Simulation summary

When ordered Sr₀.₅Ba₀.₅ZrO₃ (P4/mmm) is calculated with DFT (PBEsol), the volume is 14.4 Å³/atom.

We ran PET-OMAD-S (machine-learned potential) on ScTi₃Bi₂P₂ (P3m1) (P3m1 ordering, 26% unlike pairs) (remark: doubtful: a label or description may not fit the structure that was computed) and found that its energy relative to the P3m1 order with 24% unlike pairs is -0.216 meV/atom.

When In₂Ga₃Al₂P₇ (R3m) is calculated with r2SCAN meta-GGA (remark: doubtful), the mean electron effective mass is 0.38 m_e.

When TaRu (P4/mmm) is calculated with WC, the density of states within about 0.2 eV of the Fermi level is 1.011 states/eV per atom and the mean Fermi velocity is 4.799 10⁵ m/s.

When ordered SrMg₀.₂₅Zn₀.₇₅Ge (Imm2) is calculated with SevenNet-0 (machine-learned potential), the formation energy is -0.52 eV/atom.

We ran HSE06 hybrid DFT on Cu₂CdSnS₂Se₂ (C2) and found that its energy relative to the Fmm2 order is 0.966 meV/atom.

We ran BEEF-vdW on MnRh₂Ga₄ (P4/mmm) and found that its formation energy is -0.43 eV/atom.

When ordered Ga₀.₅Al₀.₅As₀.₇₅Sb₀.₂₅ (R3m) is calculated with r2SCAN meta-GGA, the mean electron effective mass is 0.06 m_e.

We ran DFT-LDA on calcium titanium sulfide (Pm3̄m) and found that its bulk modulus is 87 GPa.

We ran PBEsol+SOC on Cs₂MoF₆ (P3̄m1) and found that its density of states within about 0.2 eV of the Fermi level is 0.862 states/eV per atom, its largest spin moment on one atom is 1.662 μB and its largest orbital moment on one atom, in size is 0.283 μB.

When Ta₅VPt₂ (P4̄m2) (spin-polarized, FM) is calculated with DFT (PBEsol), the formation energy is -0.41 eV/atom.

We ran DFT (PBEsol) on Rb2SnH5F (I4mm) and found that its onset of strong absorption (10 per μm) is 4.342 eV, its reflectance at 589 nm is 9.541 %, its refractive index at 589 nm is 1.894, its extinction coefficient at 589 nm is 0.001, its refractive index at 193 nm is 1.914 and its extinction coefficient at 193 nm is 1.297.

When Ta₃Ti₃WIr₅ (Cmm2) (at 10 GPa) is calculated with HSE06 hybrid DFT, the density of states within about 0.4 eV of the Fermi level is 0.400 states/eV per atom.

When Sc₂Al₃SiGe (P1̄) (+3% (001) biaxial strain) is calculated with HSE06 hybrid DFT, the calculated band gap is 0.00 eV.

We ran r2SCAN meta-GGA on Hf₂Mn₃Fe (R3̄m) (+2.25% (101̄0) biaxial strain) and found that its net magnetic moment is 0.79 μB/atom.

When B5P2AsSb2 (R3m) (R3m order with 25% unlike pairs) is calculated with HSE06 hybrid DFT, the lattice constant a is 3.440 Å, the lattice constant c is 42.27 Å, the density is 4.997 g/cm³ and the mean distance to the nearest neighbour is 2.031 Å.

We ran rev-vdW-DF2 on Y₃IrAl₃SnGe (P6̄) (+1.5% [112̄0] uniaxial strain) and found that its density of states within about 0.2 eV of the Fermi level is 0.261 states/eV per atom.

We ran AM05 on ordered Hf₀.₅Ti₀.₅Ag₅ (I4/mmm) (under uniaxial strain of +1% in the [001] direction, other dimensions fixed) and found that its density of states within about 0.4 eV of the Fermi level is 0.578 states/eV per atom.

We ran B1WC on tetragonal bismuth oxybromide and found that its calculated smallest direct gap is 3.467 eV. When it is measured, the smallest direct gap is 3.0 eV (293 K, optical absorption).

When Au₃Si (Pm3̄m) is calculated with rev-vdW-DF2, the density of states within about 0.2 eV of the Fermi level is 0.349 states/eV per atom, the mean Fermi velocity is 8.197 10⁵ m/s, the shear modulus (Hill average) is 5.25 GPa, the Young's modulus (Hill average) is 15.53 GPa, the elastic constant C11 is 140.6 GPa and the elastic constant C12 is 124.9 GPa.

When TaCoGe₂ (P4/nmm) is calculated with HSEsol, the volume is 14.1 Å³/atom.

We ran HSE06 hybrid DFT on SrRuO3 (P63mc) (at 20 GPa) and found that its calculated band gap is 0.00 eV. Experiment gives SrRuO3 (phase not stated) at ambient pressure a band gap of 0 eV (metallic, no gap).

When GdIn₂ (P6/mmm) is calculated with LDA (VWN), the net magnetic moment is 2.37 μB/atom.

When K₂InH₅ (P4/mmm) is calculated with r2SCAN meta-GGA, the calculated band gap is 1.61 eV.